DFT results

Formula; Case; Functional; Remark; Intrinsic coercive field from the path's steepest slope (forward) [MV/cm]; Intrinsic coercive field from the path's steepest slope (backward) [MV/cm]
Si-doped wurtzite Al₀.₇₅Sc₀.₂₅N with Si on 6.25% of cation sites and charge-compensating vacancies on 2.08% of cation sites; film orientation (0001), biaxial strain 0%, one Al₃₂Sc₁₂Si₃N₄₈ SQS, switching path: uniform, via layered hexagonal; r²SCAN+rVV10; "this method missed its lab check; real films switch at far lower fields"; 26.7; 27.9